Simulation summary

## C$_{24}$H$_{20}$ClNO$_2$Se$_2$ (P-1)
HSE06+D3(BJ) results
remark: doubtful
conduction-band effective mass: 6.21 m_e